Compound & Space group & Case & Method & Remark & Result \\
\hline
the reaction CH3C(O)CHCCH2* → CH3C(O)CHCCH* + H* on Sc/Si-terminated ScSi(010) (axes c < a < b) & - & - & r2SCAN+rVV10//rev-vdW-DF2 & the same calculation in rev-vdW-DF2 missed its lab check & activation energy from the adsorbed reactant 0.96 eV; energy of the activated complex relative to the reactant in the gas phase -2.99 eV \\
C & Fd-3m & Pt on C's site, charge +1, spin 1/2, about C3v symmetry, nucleus: C with 3 C at 1.50 Å and 1 Pt at 1.86 Å, with the most spin & r2SCAN on HSE06 geometries & in a test radical the isotropic part was over 25% off the all-electron value & A$_{iso}$(¹³C) 82.0 MHz; b(¹³C) (where A∥ = a + 2b) 47.6 MHz \\
Al(C2H5)3 adsorbed on Al-terminated γ-TiAl(110) precovered with 2.9 CH3CH(CH3)O per nm² & - & 1.37 nm² cell & r2SCAN+rVV10//rev-vdW-DF2 & the same calculation in rev-vdW-DF2 missed its lab check on clean surfaces; it may split as it lands; an adsorbed state may be short-lived; the slab's lower magnetic state isn't used; it binds differently on the clean surface & E$_{ads}$ − E$_{ads}$(clean surface), positive if weaker 0.19 eV \\
GaMe3 adsorbed on GaN(10-10), with one F on each top Ga and one H on each top N & - & coverage 1.01 per nm², reacted: split into GaC2H6F (with F from the surface, on F) and CH3 (on Ga), 1 Ga-C bond opened & rev-vdW-DF2//r2SCAN+rVV10 & not checked against measurements; other products may be lower & adsorption energy of the reacted state relative to the gas-phase molecule (negative if exothermic) -1.56 eV \\
zinc-blende InP & F-43m & P on In's site next to Se on P's site, in its lowest form at each charge & HSE06 & the pair may not be bound & Ω$_{rel}$ for q = +2 with E$_F$ at the valence-band maximum 0.1 Å^3; relaxation volume (charge state +2, electron reservoir at the CBM) 28.5 Å^3; gradient of formation energy against tensile biaxial strain, (001) plane, charge +2, p-type limit (E$_F$ at VBM) 0 meV/%; rate of change of the formation energy with uniaxial-stress tensile strain along [110], q = +2, Fermi energy at the valence band edge, lowest value over orientations -38 meV/%; strain coefficient of the formation energy (tension positive) for uniaxial loading along [110] with free lateral relaxation, most positive over orientations, charge +2, Fermi level at E$_V$ 37 meV/% \\
amorphous multicomponent oxide with In, Ga and Zn cations in a mole ratio of 3:1:2 & - & Zn atom (bonded to 6 O; 3.64 Å from the defect) at an O vacancy holding one H (charge +1; as H on metal; the missing O was bonded to 1 In and 2 Zn; nearest metals Zn at 1.9 Å, Zn at 2.0 Å, In at 2.1 Å, In at 3.3 Å and Ga at 3.4 Å) & r2SCAN & such values missed their lab check; a learned potential made the glass & electric quadrupole interaction constant C_Q(⁶⁷Zn) 13.5 MHz; η (EFG) 0.26 \\
aqueous-phase rupture of the Hf–N linkage in HfF$_3$-NHHf(OH)$_3$, a molecular model of surface-oxidised hafnium nitride, by HF together with H$_3$O⁺ & - & 3 further explicit waters, etchant at 1 mol/L, its parts already together, a path on which the metal first binds the new group & PBE0-D3(BJ)/SMD//B3LYP-D4 & this method missed its lab check; the metal has fewer neighbors than in many solids, so may react far more easily than its film; the metal may hold too few waters; ωB97M-V's barriers on metals are below measured ones; forms with a further bridge, which can be much lower, were left out & largest free energy barrier at 25 °C measured from the reactants or any preceding minimum 54.6 kJ/mol; lg(k/s⁻¹) per bond from Eyring theory at 25 °C and c(preassociated etchant) = 1 mol/L 3.2 \\
amorphous In-Ga-Zn oxide (In:Ga:Zn = 2:1:2) & - & Ga atom (bonded to 4 O at 1.79 to 1.94 Å), defect-free, quenched sample 7 & LAK on r2SCAN geometries & such values missed their lab check; a learned potential made the glass & C_Q (e²qQ/h) of ⁷¹Ga 33.0 MHz \\
zinc-blende GaSb & - & oxygen at the antimony position, charge -1, O relaxed off the site & PBEsol & from a small supercell, whose images affect the defect strongly; the host's gap nearly or wholly closes in this functional; sensitive to a small gap between the defect's levels & on-site force constant of O along the softest direction 1.8 eV/Å²; on-site force constant of O along the intermediate principal axis 10.0 eV/Å²; O self-force constant along the stiffest principal axis 12.4 eV/Å² \\
α-quartz SiO$_2$ & - & tin–magnesium complex (Sn$_\text{Si}$–Mg$_\text{Si}$), in its lowest form at each charge & HSEsol & the supercell may bias an open shell's anisotropy; not checked against measurements & gradient of formation energy against tensile biaxial strain, (001) plane, charge -1, p-type limit (E$_F$ at VBM) -108 meV/%; rate of change of the formation energy with uniaxial-stress tensile strain along [100], q = -1, Fermi energy at the valence band edge, lowest value over orientations -74 meV/%; strain coefficient of the formation energy (tension positive) for uniaxial loading along [100] with free lateral relaxation, most positive over orientations, charge -1, Fermi level at E$_V$ -25 meV/% \\
protonolysis reaction MoBr$_4$(g) + H$_2$O$_2$(g) → Mo(OOH)Br$_3$(g) + HBr(g) & - & - & r2SCAN-D4//ωB97X-D3(BJ) & the same calculation in ωB97M-V missed its lab check on activation energies & 298 K activation enthalpy for the triplet channel measured from the separated-reactant asymptote -3.6 kJ/mol \\
4H-SiC & - & magnesium–beryllium complex (Mg$_\text{Si}$–Be$_\text{Si}$), 4H polytype, charge 0, spin 1, on the hexagonal site of Si and the hexagonal site of Si, about C1 symmetry, nucleus: Mg with 4 C at 2.13 to 2.16 Å, part of the defect, 2.13 Å from the atom with the most spin & DD-PBE0 on HSE06 geometries & may be spin-contaminated & ²⁵Mg nuclear quadrupole coupling constant -3.71 MHz; integrated spin magnetization in the atom's Voronoi volume 0.116 electrons \\
amorphous multicomponent oxide with In, Ga and Zn cations in a mole ratio of 1:4:1 & - & O atom (bonded to 3 Ga; 2.84 Å from the defect) at interstitial H (charge +1; as a hydroxyl; nearest metals Ga at 2.4 Å, Zn at 2.5 Å, In at 2.6 Å, In at 2.8 Å and Zn at 3.4 Å) & r2SCAN & such values missed their lab check; a learned potential made the glass & ¹⁷O C_Q 5.60 MHz; η (EFG) 0.39 \\
bare Ni(111) & - & S atom (in C2H5S; bonded to C, and to 3 Ni of the surface) of reacted EtSH (split into C2H5S (on Ni) and H (on Ni)), coverage 1.20 per nm² & PBEsol ΔSCF on r2SCAN+rVV10 geometries & not checked against measurements; other products may be lower & core-level S 2p3/2 binding-energy shift (relative to S bonded to H and C in gaseous EtSH, after adding the adsorbate-free surface's work function) -1.47 eV \\
alpha-Al$_2$O$_3$ & - & zirconium–hafnium complex (Zr$_\text{Al}$–Hf$_\text{Al}$), charge -1, spin 1/2, about C1 symmetry, nucleus: O with 2 Al at 1.74 to 1.82 Å, 1 Hf at 2.09 Å and 1 Zr at 2.11 Å, 2.11 Å from the atom with the most spin & HSE06 & - & oxygen-17 hyperfine interaction tensor eigenvalue closest to zero 5.25 MHz; ¹⁷O HFC principal value A$_{ii}$ (second largest in magnitude) 5.55 MHz; largest-magnitude principal value of the ¹⁷O hyperfine tensor -5.78 MHz; core-polarisation term of the isotropic ¹⁷O HFCC 2.65 MHz \\
rocksalt-structured MgO/ZnO superlattice with (110) interfaces & - & 2 and 1 cation planes in turn, stress-free, space group Immm, pseudocubic axes a ≤ b & PBEsol & not checked against measurements & unit cell parameter a 4.231 Å; b 4.231 Å; length of lattice vector c 4.227 Å; formula-unit volume 18.92 Å^3; maximum lattice angle deviation from 90° 0.1 deg \\
wurtzite AlN & - & zinc–beryllium complex (Zn$_\text{Al}$–Be$_\text{Al}$), charge -1, spin 1/2, about Cs symmetry, nucleus: N with 3 Al at 1.85 to 1.86 Å and 1 Zn at 1.96 Å, 3.32 Å from the atom with the most spin & HSE06 & - & ¹⁴N isotropic hyperfine coupling constant 1.30 MHz; axial part b of the ¹⁴N hyperfine interaction (A∥ = a$_{iso}$ + 2b) 1.95 MHz; ¹⁴N quadrupole coupling constant e²qQ/h 0.83 MHz; quadrupole asymmetry parameter 0.38; integrated spin magnetization in the atom's Voronoi volume 0.035 electrons; N$_s$↑ − N$_s$↓ in the atom's PAW sphere 0.001 electrons \\
a Ge vacancy near the interface of GeO2 on Ge(001) & - & 0.1 Å into the amorphous GeO2 from interface 2, at a site bonded to 1 Ge + 3 O & r2SCAN & one site in one model; one charge is only metastable; includes a wider rearrangement of the stack; the carrier is trapped on other atoms nearby; not converged with the cell's size; the same calculation in HSE06 missed its lab check & thermodynamic charge-state transition energy (+2/+1) from the top of the germanium valence band -0.40 eV; thermodynamic charge-state transition energy (+1/0) from the top of the germanium valence band -0.87 eV \\
Cu(111) (clean) & - & band of the symmetric Ru-O stretch of O bonded to three Cu and Ru (mixed with the antisymmetric Cu-O stretch of O bonded to three Cu and Ru; one mode per cell) at the reacting site after the step RuO4 → RuO3* + O*, 0.9 nm² cell & PBEsol & such values missed their lab check in r2SCAN+rVV10; the product may have lower forms & harmonic vibrational frequency 579 cm-1 \\
near-interface N_Si in the SiO$_2$/Si(001) system & - & 1.5 Å into the Si from interface 2, at a site bonded to 2 O + 2 Si, Fermi level at the VBM of Si, against N2 molecules and Si & HISS & one site in one model; includes a wider rearrangement of the stack; its rebonding leaves an atom further out short of a bond; not checked against measurements & ΔH$_f$ (q = +1) 2.47 eV; ΔH$_f$ (q = 0) 2.51 eV \\
polar Pca2_1 Hf$_{0.5}$Zr$_{0.5}$O$_2$(001) slab between the (110) faces of two tungsten electrodes shorted together & - & 8 cation planes thick, ordered alloy, bcc W strained to fit the film, abrupt single-domain model, polarization counted from cubic fluorite, polarized from bottom to top, with one added H atom between cation planes 6 and 7 from the bottom, one per 79 Å², neutral cell, planes counted from the interface that the polarization points away from & r2SCAN+rVV10 & not checked against measurements & average Bader charge of the cations in cation plane 7 2.66 e; average Bader charge of the cations in cation plane 8 2.24 e \\
a-In-Zn-O (cation ratio In:Zn = 1:1) & - & Zn atom (bonded to 4 O; 3.94 Å from the defect) at an O vacancy holding two H (charge +2; as one H on metal and a hydroxyl; the missing O was bonded to 3 In; nearest metals In at 1.9 Å, In at 2.3 Å, In at 2.7 Å, Zn at 3.3 Å and Zn at 3.4 Å) & r2SCAN & not checked against measurements; a learned potential made the glass; includes a lasting rearrangement of the glass; without the cell's charged background, about 0.2 eV higher per unit of positive charge; with the core hole its sign may differ & initial-state Zn 1s core-level binding energy shift relative to the Zn average in the defect-free film 0.06 eV; initial-state chemical shift of the Zn 1s XPS binding energy from the same atom's defect-free value -0.39 eV \\
monoclinic Ga$_2$O$_3$ & - & gallium–sulfur complex (Ga$_\text{i}$–S$_\text{O}$), charge +3, on the Ga site with 4 O at 1.84 to 1.87 Å and the O site with 3 Ga at 1.84 to 1.94 Å & r2SCAN & - & Bader effective charge of an individual O atom at a distance of 4.7 Å from the defect center -1.29 e; Bader effective charge of an individual Ga atom at a distance of 5.0 Å from the defect center 1.92 e; Bader effective charge of an individual Ga atom at a distance of 6.4 Å from the defect center 1.79 e \\
hafnium zirconium oxide (HfZrO$_4$) & P2$_1$, no. 4 & barium at the zirconium position, an ordered alloy, in the growth that favours it most, with chemical potentials relative to the elements of -5.74 eV for Ba and -9.04 eV for Zr & r2SCAN with HSE06 band edges + a polaron self-interaction correction & not converged with the cell's size; not checked against measurements & E$_f$(q = -1, E$_F$ = E$_{VBM}$) 6.64 eV \\